Pmc21 AlInN2(100) [wurtzite (11-20)] on P21/m ZrSe3(001)
functional: r2SCAN+rVV10 with HSE06 band edges
ΔE_v (AlInN2 relative to ZrSe3): 0.31 eV
ΔE_c (AlInN2 relative to ZrSe3): 1.88 eV

PtRe in contact with a-HfSiO4
functional: r2SCAN
remark: a learned potential made the glass
work function Φ of the detached electrode: 4.919 eV
unrelaxed interfacial separation energy per unit area: 0.851 J/m2

cubic ZrMo2(110)/tetragonal HgCdTe2(100) [zincblende (110)] stack
functional: r2SCAN+rVV10
shortest interfacial contact distance: 2.83 Å
interface dipole potential: -0.42 eV

orthorhombic HfSi(210) contact to monoclinic Y2Si2O7(110)
functional: r2SCAN+rVV10 with HSE06 band edges
remark: this method failed a lab check: a barrier's change between two metals on one substrate
n-type barrier height: 2.09 eV
p-type barrier height: 4.52 eV